Calculated properties

HSEsol predicts that SiGe3 [P3m1] (+3% biaxial strain in the (0001) plane) has a computed E_gap of 0.27 eV.
PET-MAD-S 1.6 (machine-learned potential) gives Ba₃Zn₄Ge₂ [No. 12] a formation enthalpy of -0.46 eV/atom.
r2SCAN-L gives cupric oxide [No. 131] (+1.5% (110) biaxial strain) a computed E_gap of 0.00 eV.
PBEsol gives CsLiHgF6 [P-31c] a formation enthalpy of -1.79 eV/atom.
vdW-DF-C09 predicts that Ag₂CuIn₂ [No. 107] has a computed E_gap of 0.00 eV.
r2SCAN predicts that LiY₂RuO₆ [No. 12] (at 10 GPa) has a V/N of 10.5 Å3/atom.
HISS+SOC gives C₁₂H₃₀I₄N₂ [No. 12] (at 3 GPa) a computed direct band gap of 3.090 eV.
PET-OMat-S (machine-learned potential) predicts that FeAg₈ [No. 139] has a formation enthalpy of 0.14 eV/atom.
r2SCAN gives NiPt₃S₄ [No. 69] an a of 6.794 Å, a lattice constant b of 6.984 Å, a cell length c of 12.09 Å, a density of 8.937 g/cc and an average nearest-neighbor distance of 2.255 Å.
r2SCAN predicts that Y₃Ni₂MnAl₃ [No. 189] (-0.75% (0001) biaxial strain) has a density of states N(E) averaged over approximately EF ± 0.2 eV of 0.626 states/eV per atom, a spin polarization near the Fermi level of 18.28 % and a maximum spin magnetic moment on a single atom of 3.171 μB.
r2SCAN predicts that WNi₅PtCu₅ [No. 8] has an a of 11.03 Å, a lattice constant b of 3.667 Å, a cell length c of 6.964 Å, a density of 11.67 g/cc, an average nearest-neighbor distance of 2.483 Å and a conventional unit-cell parameter β of 90.33 degrees.
r2SCAN gives Ag₂GeSiTe₄ [No. 5] a density of 5.316 g/cc and an average nearest-neighbor distance of 2.652 Å.